Computed values

CH2CCO(ads) on Rh(111)
functional: detailed balance with unit sticking on optB88-vdW//rev-vdW-DF2
remark: the same calculation in rev-vdW-DF2 missed its lab check on binding energies
common logarithm of the desorption rate coefficient k_des in s⁻¹ at 200 °C: -13.4
common logarithm of the desorption rate coefficient k_des in s⁻¹ at 300 °C: -7.9
common logarithm of the desorption rate coefficient k_des in s⁻¹ at 400 °C: -4.1

HfBr3 adsorbed on Hf/N-terminated HfN(100)
functional: detailed balance with unit sticking on RPBE//rev-vdW-DF2
remark: the same calculation in rev-vdW-DF2 missed its lab check on binding energies
common logarithm of the desorption rate coefficient k_des in s⁻¹ at 200 °C: -9.2
common logarithm of the desorption rate coefficient k_des in s⁻¹ at 300 °C: -4.5
common logarithm of the desorption rate coefficient k_des in s⁻¹ at 400 °C: -1.2

cyclo-C(CHCH3)CHCHCHCH adsorbed on the Al/Co-terminated CoAl(110) surface
functional: detailed balance with unit sticking on optB88-vdW//rev-vdW-DF2
remark: the same calculation in rev-vdW-DF2 missed its lab check on binding energies
common logarithm of the desorption rate coefficient k_des in s⁻¹ at 200 °C: -4.7
common logarithm of the desorption rate coefficient k_des in s⁻¹ at 300 °C: -0.7
common logarithm of the desorption rate coefficient k_des in s⁻¹ at 400 °C: 2.1

Ti(N(CH3)2)2Cl2 adsorbed on Si-terminated C54-TiSi2(111)
functional: detailed balance with unit sticking on optB88-vdW//rev-vdW-DF2
remark: the same calculation in rev-vdW-DF2 missed its lab check on binding energies
common logarithm of the desorption rate coefficient k_des in s⁻¹ at 200 °C: 2.9
common logarithm of the desorption rate coefficient k_des in s⁻¹ at 300 °C: 6.1
common logarithm of the desorption rate coefficient k_des in s⁻¹ at 400 °C: 8.3

H2O adsorbed on Ir(211)
functional: detailed balance with unit sticking on r2SCAN+rVV10//rev-vdW-DF2
remark: the same calculation in rev-vdW-DF2 missed its lab check on binding energies
common logarithm of the desorption rate coefficient k_des in s⁻¹ at 200 °C: 5.9
common logarithm of the desorption rate coefficient k_des in s⁻¹ at 300 °C: 7.4
common logarithm of the desorption rate coefficient k_des in s⁻¹ at 400 °C: 8.4

adsorbed HI on the Al-terminated γ-TiAl(110) surface
functional: detailed balance with unit sticking on r2SCAN+rVV10//rev-vdW-DF2
remark: the same calculation in rev-vdW-DF2 missed its lab check on binding energies; the slab's lower magnetic state isn't used
common logarithm of the desorption rate coefficient k_des in s⁻¹ at 200 °C: 12.0
common logarithm of the desorption rate coefficient k_des in s⁻¹ at 300 °C: 12.3
common logarithm of the desorption rate coefficient k_des in s⁻¹ at 400 °C: 12.6

adsorbed PF3 on Ni/Si-terminated NiSi(111)
functional: detailed balance with unit sticking on optB88-vdW//rev-vdW-DF2
remark: the same calculation in rev-vdW-DF2 missed its lab check on binding energies
common logarithm of the desorption rate coefficient k_des in s⁻¹ at 200 °C: 8.8
common logarithm of the desorption rate coefficient k_des in s⁻¹ at 300 °C: 10.1
common logarithm of the desorption rate coefficient k_des in s⁻¹ at 400 °C: 10.9

Mo(CO)6 adsorbed on Mo(110)
functional: detailed balance with unit sticking on RPBE//rev-vdW-DF2
remark: the same calculation in rev-vdW-DF2 missed its lab check on binding energies
common logarithm of the desorption rate coefficient k_des in s⁻¹ at 200 °C: -2.9
common logarithm of the desorption rate coefficient k_des in s⁻¹ at 300 °C: 1.0
common logarithm of the desorption rate coefficient k_des in s⁻¹ at 400 °C: 3.7

SiI2 surface species on a Mo3Si(110) slab with silicon termination
functional: detailed balance with unit sticking on optB88-vdW//rev-vdW-DF2
remark: the same calculation in rev-vdW-DF2 missed its lab check on binding energies; some starts fell apart, so it may be short-lived
common logarithm of the desorption rate coefficient k_des in s⁻¹ at 200 °C: -12.9
common logarithm of the desorption rate coefficient k_des in s⁻¹ at 300 °C: -7.7
common logarithm of the desorption rate coefficient k_des in s⁻¹ at 400 °C: -4.1

HCHO(ads) on Ru(10-15)
functional: detailed balance with unit sticking on RPBE//rev-vdW-DF2
remark: the same calculation in rev-vdW-DF2 missed its lab check on binding energies
common logarithm of the desorption rate coefficient k_des in s⁻¹ at 200 °C: 4.5
common logarithm of the desorption rate coefficient k_des in s⁻¹ at 300 °C: 6.6
common logarithm of the desorption rate coefficient k_des in s⁻¹ at 400 °C: 8.0

CH3NCO adsorbed on Cu(111)
functional: detailed balance with unit sticking on r2SCAN+rVV10//rev-vdW-DF2
remark: the same calculation in rev-vdW-DF2 missed its lab check on binding energies
common logarithm of the desorption rate coefficient k_des in s⁻¹ at 200 °C: 10.7
common logarithm of the desorption rate coefficient k_des in s⁻¹ at 300 °C: 11.9
common logarithm of the desorption rate coefficient k_des in s⁻¹ at 400 °C: 12.7

AlBr adsorbed on Al-terminated Al3Ti(110)
functional: detailed balance with unit sticking on optB88-vdW//rev-vdW-DF2
remark: the same calculation in rev-vdW-DF2 missed its lab check on binding energies
common logarithm of the desorption rate coefficient k_des in s⁻¹ at 200 °C: -4.9
common logarithm of the desorption rate coefficient k_des in s⁻¹ at 300 °C: -1.3
common logarithm of the desorption rate coefficient k_des in s⁻¹ at 400 °C: 1.2

adsorbed N(CH3)3 on Al/Rh-terminated RhAl(110)
functional: detailed balance with unit sticking on optB88-vdW//rev-vdW-DF2
remark: the same calculation in rev-vdW-DF2 missed its lab check on binding energies
common logarithm of the desorption rate coefficient k_des in s⁻¹ at 200 °C: 5.7
common logarithm of the desorption rate coefficient k_des in s⁻¹ at 300 °C: 7.6
common logarithm of the desorption rate coefficient k_des in s⁻¹ at 400 °C: 8.8

C2H4 adsorbed on Si-terminated ZrSi2(021) (axes c < a < b)
functional: detailed balance with unit sticking on RPBE//rev-vdW-DF2
remark: the same calculation in rev-vdW-DF2 missed its lab check on binding energies
common logarithm of the desorption rate coefficient k_des in s⁻¹ at 200 °C: 11.8
common logarithm of the desorption rate coefficient k_des in s⁻¹ at 300 °C: 12.7
common logarithm of the desorption rate coefficient k_des in s⁻¹ at 400 °C: 13.3

MoOCl4 adsorbed on Mo/Si-terminated tetragonal MoSi2(110)
functional: detailed balance with unit sticking on rev-vdW-DF2
remark: this method missed its lab check on binding energies
common logarithm of the desorption rate coefficient k_des in s⁻¹ at 200 °C: -34.2
common logarithm of the desorption rate coefficient k_des in s⁻¹ at 300 °C: -25.2
common logarithm of the desorption rate coefficient k_des in s⁻¹ at 400 °C: -18.9

SiClI3 adsorption on Ni-terminated δ-Ni2Si(100), axes ordered b < a < c
functional: detailed balance with unit sticking on r2SCAN+rVV10//rev-vdW-DF2
remark: the same calculation in rev-vdW-DF2 missed its lab check on binding energies; some starts fell apart, so it may be short-lived
common logarithm of the desorption rate coefficient k_des in s⁻¹ at 200 °C: -3.8
common logarithm of the desorption rate coefficient k_des in s⁻¹ at 300 °C: -0.2
common logarithm of the desorption rate coefficient k_des in s⁻¹ at 400 °C: 2.3

O2(ads) on Pt(111)
functional: detailed balance with unit sticking on optB88-vdW//rev-vdW-DF2
remark: the same calculation in rev-vdW-DF2 missed its lab check on binding energies
common logarithm of the desorption rate coefficient k_des in s⁻¹ at 200 °C: 8.3
common logarithm of the desorption rate coefficient k_des in s⁻¹ at 300 °C: 9.8
common logarithm of the desorption rate coefficient k_des in s⁻¹ at 400 °C: 10.7

AlH2(CH3) surface species on an Al3Ta(110) slab with aluminum termination
functional: detailed balance with unit sticking on optB88-vdW//rev-vdW-DF2
remark: the same calculation in rev-vdW-DF2 missed its lab check on binding energies
common logarithm of the desorption rate coefficient k_des in s⁻¹ at 200 °C: -4.1
common logarithm of the desorption rate coefficient k_des in s⁻¹ at 300 °C: -0.4
common logarithm of the desorption rate coefficient k_des in s⁻¹ at 400 °C: 2.3

CpH adsorbed on Si-terminated TaSi2(10-12)
functional: detailed balance with unit sticking on optB88-vdW//rev-vdW-DF2
remark: the same calculation in rev-vdW-DF2 missed its lab check on binding energies
common logarithm of the desorption rate coefficient k_des in s⁻¹ at 200 °C: 5.9
common logarithm of the desorption rate coefficient k_des in s⁻¹ at 300 °C: 8.1
common logarithm of the desorption rate coefficient k_des in s⁻¹ at 400 °C: 9.5

cyclo[CH2CH2CH2CHCH] adsorbed on Si/Ti-terminated Ti5Si3(0001)
functional: detailed balance with unit sticking on r2SCAN+rVV10//rev-vdW-DF2
remark: the same calculation in rev-vdW-DF2 missed its lab check on binding energies; run without spin, with rev-vdW-DF2's change with spin added; the program warned about an electronic state
common logarithm of the desorption rate coefficient k_des in s⁻¹ at 200 °C: -4.8
common logarithm of the desorption rate coefficient k_des in s⁻¹ at 300 °C: -0.9
common logarithm of the desorption rate coefficient k_des in s⁻¹ at 400 °C: 1.9

WF4 adsorbed on Si-terminated tetragonal WSi2(112)
functional: detailed balance with unit sticking on optB88-vdW//rev-vdW-DF2
remark: the same calculation in rev-vdW-DF2 missed its lab check on binding energies; some starts fell apart, so it may be short-lived
common logarithm of the desorption rate coefficient k_des in s⁻¹ at 200 °C: -9.7
common logarithm of the desorption rate coefficient k_des in s⁻¹ at 300 °C: -5.1
common logarithm of the desorption rate coefficient k_des in s⁻¹ at 400 °C: -1.8

HF adsorbed on Al/Ni-terminated NiAl(110)
functional: detailed balance with unit sticking on r2SCAN+rVV10//rev-vdW-DF2
remark: the same calculation in rev-vdW-DF2 missed its lab check on binding energies
common logarithm of the desorption rate coefficient k_des in s⁻¹ at 200 °C: 11.3
common logarithm of the desorption rate coefficient k_des in s⁻¹ at 300 °C: 11.7
common logarithm of the desorption rate coefficient k_des in s⁻¹ at 400 °C: 11.9

CH3CH(CH3)OH(ads) on Co(0001)
functional: detailed balance with unit sticking on rev-vdW-DF2
remark: this method missed its lab check on binding energies
common logarithm of the desorption rate coefficient k_des in s⁻¹ at 200 °C: 9.6
common logarithm of the desorption rate coefficient k_des in s⁻¹ at 300 °C: 10.7
common logarithm of the desorption rate coefficient k_des in s⁻¹ at 400 °C: 11.5

Ir(acac)3 adsorbed on Al/Ir-terminated IrAl(110), acac: acetylacetonate
functional: detailed balance with unit sticking on rev-vdW-DF2
remark: this method missed its lab check on binding energies
common logarithm of the desorption rate coefficient k_des in s⁻¹ at 200 °C: 8.3
common logarithm of the desorption rate coefficient k_des in s⁻¹ at 300 °C: 10.7
common logarithm of the desorption rate coefficient k_des in s⁻¹ at 400 °C: 12.3

AlH2(dmap) adsorbed on Al-terminated θ-CuAl2(001), dmap: 1-dimethylamino-2-propoxide
functional: detailed balance with unit sticking on optB88-vdW//rev-vdW-DF2
remark: the same calculation in rev-vdW-DF2 missed its lab check on binding energies
common logarithm of the desorption rate coefficient k_des in s⁻¹ at 200 °C: -4.7
common logarithm of the desorption rate coefficient k_des in s⁻¹ at 300 °C: -0.6
common logarithm of the desorption rate coefficient k_des in s⁻¹ at 400 °C: 2.2

Hacac adsorbed on Al-terminated RuAl(100), Hacac: acetylacetone (enol)
functional: detailed balance with unit sticking on r2SCAN+rVV10//rev-vdW-DF2
remark: the same calculation in rev-vdW-DF2 missed its lab check on binding energies; some starts fell apart, so it may be short-lived
common logarithm of the desorption rate coefficient k_des in s⁻¹ at 200 °C: -8.0
common logarithm of the desorption rate coefficient k_des in s⁻¹ at 300 °C: -3.2
common logarithm of the desorption rate coefficient k_des in s⁻¹ at 400 °C: 0.1

SiCl3CH3 adsorbed on Si-terminated NiSi2(111)
functional: detailed balance with unit sticking on rev-vdW-DF2
remark: this method missed its lab check on binding energies
common logarithm of the desorption rate coefficient k_des in s⁻¹ at 200 °C: 12.3
common logarithm of the desorption rate coefficient k_des in s⁻¹ at 300 °C: 12.9
common logarithm of the desorption rate coefficient k_des in s⁻¹ at 400 °C: 13.2

SiF4 surface species on a NbSi2(10-12) slab with silicon termination
functional: detailed balance with unit sticking on r2SCAN+rVV10//rev-vdW-DF2
remark: the same calculation in rev-vdW-DF2 missed its lab check on binding energies
common logarithm of the desorption rate coefficient k_des in s⁻¹ at 200 °C: 12.5
common logarithm of the desorption rate coefficient k_des in s⁻¹ at 300 °C: 12.8
common logarithm of the desorption rate coefficient k_des in s⁻¹ at 400 °C: 13.0

CH3C(O)NCH2(ads) on Ni(111)
functional: detailed balance with unit sticking on rev-vdW-DF2
remark: this method missed its lab check on binding energies
common logarithm of the desorption rate coefficient k_des in s⁻¹ at 200 °C: -3.6
common logarithm of the desorption rate coefficient k_des in s⁻¹ at 300 °C: 0.3
common logarithm of the desorption rate coefficient k_des in s⁻¹ at 400 °C: 3.0

HCl adsorbed at the (011) face of PtSi with Si termination (axis convention b < a < c)
functional: detailed balance with unit sticking on rev-vdW-DF2
remark: this method missed its lab check on binding energies
common logarithm of the desorption rate coefficient k_des in s⁻¹ at 200 °C: 11.8
common logarithm of the desorption rate coefficient k_des in s⁻¹ at 300 °C: 12.1
common logarithm of the desorption rate coefficient k_des in s⁻¹ at 400 °C: 12.3

adsorbed AlCl2I on Al/Sc-terminated Al3Sc(111)
functional: detailed balance with unit sticking on rev-vdW-DF2
remark: this method missed its lab check on binding energies; some starts fell apart, so it may be short-lived
common logarithm of the desorption rate coefficient k_des in s⁻¹ at 200 °C: -5.8
common logarithm of the desorption rate coefficient k_des in s⁻¹ at 300 °C: -1.9
common logarithm of the desorption rate coefficient k_des in s⁻¹ at 400 °C: 0.8